First-principles data

| formula | symmetry | case | functional | volume [Å³/atom] |
|---|---|---|---|---|
| monoclinic K4AgAuBiSb | Cm, #8 | - | SevenNet-0 (machine-learned potential) | 36 |
| hexagonal ordered Zn0.75Hg0.25Te | P6_3mc, #186 | - | MACE-MPA-0 (machine-learned potential) | 31 |
| trigonal Ga5AlSb6 | P3m1, #156 | -0.75% biaxial strain in the (11-20) plane | r2SCAN | 29 |
| Sb4Se3Te3 | Pm | -1% uniaxial strain along [100] | PBE+D3(BJ) | 29 |